Simulation summary

PBEsol run on SnGe3 (P-6m2) finished: lattice parameter a = 4.165 Å, unit-cell edge length c = 13.69 Å, ρ = 5.438 g/cm³, nearest-neighbor distance averaged over all atoms = 2.498 Å
PBE+D3(BJ) run on HfMoS₄ (#187), -1.5% biaxial strain in the (0001) plane (remark: doubtful) finished: density of states within about 0.2 eV of the Fermi energy = 0.126 states/eV per atom